Computed values

Task: estimate the PET-MAD-S 1.6 (machine-learned potential) result for Nb2 Si4 Ta1 W4 Zr1 (space group Amm2, #38) (remark: without LO-TO splitting).
Answer: highest Γ-point phonon frequency 439 cm^-1

Q: What does PBEsol give for Ag2 Co3 Mo3 (space group Pmm2, #25)?
A: The lowest q = 0 optical phonon frequency ν_opt (minus sign if imaginary) is 63.15 cm^-1.

Task: estimate the PBEsol result for Cu1 Hg2 In1 S4 (space group Cm, #8) (-3.6% biaxial strain in the (100) plane, other dimensions held).
Answer: strain energy 28.23 meV atom⁻¹ and average in-plane stress (σxx + σyy)/2 (tensile > 0) -5.620 GPa

Q: What does HSE06+D3(BJ) give for O11 Sc2 Si4 (space group P1̄, #2) (-0.8% uniaxial strain along [100])?
A: The calculated VBM–CBM gap is 5.98 eV.

Task: estimate the rVV10 result for Ge1 Se1 Sn1 Te1 (space group R3m, #160).
Answer: C13 23.24 GPa, C33 38.07 GPa, C44 14.84 GPa, νH 0.299, polycrystalline longitudinal sound velocity 3.142 km s⁻¹ and transverse sound velocity vt of the polycrystalline aggregate 1.682 km s⁻¹

Q: What does MGGAC give for Au1 In2 Ni11 Sc2 (space group I4/mmm, #139)?
A: The electronic density of states near the Fermi level (within about 0.4 eV) is 0.559 states/eV per atom, the spin polarization near EF is -54.49 % and the largest single-site spin moment (m_max) is 0.378 μ_B.

Q: What does WC give for USn (space group R-3m) (+2.4% uniaxial strain along [0001])?
A: The net magnetic moment μ is 1.02 μB per atom.

Q: What does r²SCAN+D3(BJ) give for carbon dioxide-III (at 2 GPa)?
A: The calculated VBM–CBM gap is 7.29 eV.

Q: What does PET-OMAD-S (machine-learned potential) give for Au2 Ge3 (space group P6₃/mmc, #194) (remark: without LO-TO splitting)?
A: The highest Γ-point phonon frequency is 173 cm^-1.

Task: estimate the HSE06+D3 result for C₂H₁₂F₆N₆Ti (space group C2/m, #12) (+2.4% biaxial strain in the (001) plane, other dimensions held).
Answer: average distance from each atom to its closest neighbor 1.259 Å, minimum distance from Ti to its nearest neighbors 1.875 Å and distance from Ti to its farthest first-shell neighbor 1.876 Å

Q: What does SevenNet-l3i5 (machine-learned potential) give for BST50 (space group Fm3̄m, #225)?
A: The V/N is 12.7 A^3/atom.

Task: estimate the SevenNet-0 (machine-learned potential) result for C8 Hf1 Si3 W4 (space group P3m1, #156) (-1.5% biaxial strain in the (0001) plane).
Answer: V/N 12.3 A^3/atom

Task: estimate the PET-OMat-S (machine-learned potential) result for Al2 Cd3 P4 (space group C2/c, #15).
Answer: E_form -0.22 eV/atom

Q: What does r2SCAN give for Hg2 Mg2 Sr1 (space group I4/mmm, #139) (+0.8% biaxial strain in the (100) plane)?
A: The V/N is 26.4 A^3/atom.

Q: What does LDA give for Co1 Li1 Sn1 Ti1 (space group F4̄3m, #216) (on the lattice of LiTiRhSn)?
A: The largest single-site spin moment (m_max) is 0.000 μ_B, the νH is 0.250, the polycrystalline longitudinal sound velocity is 4.979 km s⁻¹, the transverse sound velocity vt of the polycrystalline aggregate is 2.876 km s⁻¹ and the Debye characteristic temperature from elastic data is 388.2 K.

Q: What does PBEsol give for Al1 Bi2 Ga1 N5 Sc1 (space group Cm, #8)?
A: The B0 is 120 GPa.